Simulation summary

According to r²SCAN+rVV10, In8TeS7 (space group R3m) has an enthalpy of formation of -0.6 eV/atom.
According to r²SCAN, the (210) surface of Hg3Ag (space group Pm-3m, cubic) has a work function φ of 4.2 eV.
According to r²SCAN+U, Nb4TaNi4Sb3O24 (space group Cmm2, orthorhombic) has an enthalpy of formation of -2.3 eV/atom.
According to r²SCAN+rVV10, MgSb (space group Pbca, orthorhombic) has a G-modulus of 20 GPa and a modulus of elasticity in tension of 52 GPa.
At the r²SCAN level, ZnGeF6 (space group Fm-3m, cubic) shows a ρ_calc of 3.78 g/cm³, an energy relative to competing phases of 29 meV per atom and an atomization energy per atom of 3.92 eV/atom.
According to r²SCAN, SnSr2O4 (space group P-62m, hexagonal) has a ρ_calc of 5.91 g/cm³, an energy relative to competing phases of 51 meV per atom and an atomization energy per atom of 5.19 eV/atom.
According to r²SCAN, Ga3InN4 (space group Cm, monoclinic) has an ε_elec from r2SCAN of 6.02.
According to HSE06+D3, Al2O (space group Fmmm, orthorhombic) has an enthalpy of formation of -1.1 eV/atom.
At the linear response in r²SCAN level, AlRh4Sc2Y (space group P4/mmm, tetragonal) (spin-orbit: if heavy) shows an electron-phonon coupling strength from r²SCAN with any correction for spin-orbit interaction of 0.11.
According to r²SCAN, the (011) surface of Mg2CdAs2 (space group Ibca) has a specific surface energy of 0.7 J/m^2.
At the HSE06 level, PrRbSe4 (space group P4/nbm, tetragonal) (remark: 4f levels left out) shows a theoretical minimum direct energy gap of 2.12 eV.
At the Boltzmann equation in r²SCAN level, ZnMgO2 (space group R-3m, rhombohedral) (temperature: 300, grain: 20) shows a BTE-calculated mean phonon thermal conductivity κ_ph at room temperature using the r²SCAN functional of 11.57 W/(m·K), a κ_lat along the lowest-conductivity axis (T = 300 K, BTE, r²SCAN) of 10.03 W/(m·K), a max/min LTC anisotropy at room temperature (DFT-r2SCAN + BTE) of 1.23, a r2SCAN BTE mode-averaged phonon linewidth normalized by frequency at room temperature of 2.76 %, a relative coherence contribution to the lattice thermal conductivity at room temperature (BTE, r2SCAN) of 3.81 % and a direction-averaged κ_L (r2SCAN, 300 K, 20 nm grains) of 6.1 W/(m·K).
According to r²SCAN+U, Mg2FeGaAl2O8 (space group P2221) has a net magnetization of 0.0 Bohr magnetons per atom.
At the r²SCAN level, the (150) surface of Al4Pt3Si4 (space group Ibam, orthorhombic) shows a specific surface energy of 1.1 J/m^2.
According to r²SCAN, Be26ZnO27 (space group F-43m, cubic) has a ρ_calc of 3.21 g/cm³, an energy relative to competing phases of 30 meV per atom and an atomization energy per atom of 6.18 eV/atom.
According to derived from AMSET without the carriers' screening of phonons (r²SCAN's bands fitted to HSE06's, with spin-orbit coupling), and from the phonons' Boltzmann equation (r²SCAN+rVV10), ScGeSbTe4 (space group Pnma, orthorhombic) (temperature: 300) has a dimensionless figure of merit at 900 K, optimized over hole concentration, with the phonon thermal conductivity scaled from 300 K of 1.10.
At the r²SCAN+U level, CuFe4Au3O8 (space group R-3m) shows a bulk modulus of 163 GPa.
At the Meep, on r²SCAN level, BaIr2Be2 (space group Fddd) shows a contrast for dense lines and spaces on the mask of 97.4 % and a mask-induced best-focus difference between two pitches of 7.1 nm.
At the HSE06 level, Tm2O4 (space group C2/m, monoclinic) (remark: 4f levels left out) shows a theoretical minimum direct energy gap of 6.10 eV.
At the HSE06 level, TeSeO4 (space group P42/m) shows a theoretical E_gap of 4.8 eV.
According to r²SCAN, BeB2O4 (space group P21/m, monoclinic) has a net magnetization of 0.0 Bohr magnetons per atom.
According to full matrix elements in PBEsol, on HSE06's bands, Ga2CaO4 (space group Fd-3m, cubic) (carriers: electrons) has a mobility of electrons from a full-matrix-element calculation of 240 cm²/Vs.
At the r²SCAN+rVV10 level, the (10-2) surface of PbSiF6 (space group P-1, triclinic) shows a specific surface energy of 0.4 J/m^2.
At the PBEsol level, SnPd3Mg6 (space group P4/mmm, tetragonal) shows a line resistivity at 8 nm linewidth and 300 K (square cross-section) of 16.6 micro-ohm cm.
At the r²SCAN+D4 level, Mo2WB3 (space group Cmcm, orthorhombic) shows a G-modulus of 214 GPa and a modulus of elasticity in tension of 532 GPa.
According to r²SCAN, Sn2RbP2 (space group R-3m, rhombohedral) has a v_F (rms) of 4.04 10⁵ m/s, a Drude plasma frequency for E ∥ a of 2.50 eV, a plasma frequency along the b axis of 2.50 eV, a plasma frequency for light polarized along c of 1.15 eV and a middle plasma frequency divided by the lowest of 2.2.
According to r²SCAN+rVV10, Rb7Na3Er4IO3F21 (space group R3, rhombohedral) has a ρ_calc of 4.79 g/cm³ and an energy relative to competing phases of 36 meV per atom.
According to HSE06, Zn2HgTe2I2 (space group P-4m2, tetragonal) (carriers: both) has a smallest principal electron effective mass (HSE06) of 0.17 m_0, a largest principal electron effective mass (HSE06) of 0.19 m_0, a m*_DOS,e (HSE06) of 0.17 m_0, an assured electron density-of-states effective mass (HSE06) of 0.17 m_0, an electron complexity factor (HSE06) of 0.9 and an assured electron complexity factor (HSE06) of 0.9.
At the r²SCAN level, the (110) surface of Ta2AlO6 (space group P42/mnm, tetragonal) shows an E_vac − E_VBM of 4.6 eV.
According to r²SCAN, NbTi4C3N2 (space group R-3m, rhombohedral) has an enthalpy of formation of -1.3 eV/atom.
According to PBEsol, with HSE06's band energies, GaIrNbLi (space group F-43m, cubic) (carriers: electrons) has a mobility of electrons along the most favourable axis, calculated with full matrix elements of 550 cm²/Vs, an electron weighted mobility μ_w (mobility × DOS mass^(3/2)) of 350 cm²/Vs, an electron momentum relaxation time of 110 fs, an n-type Seebeck coefficient magnitude predicted by that model for 10¹⁸ carriers/cm³ of 410 uV/K, an acoustic phonon contribution to electron resistivity (to the nearest 5%) of 0.00 % and a HSE06 electron DOS effective mass of 0.74 m_0.
At the r²SCAN level, B4As3P (space group P-43m, cubic) shows an enthalpy of formation of -0.2 eV/atom.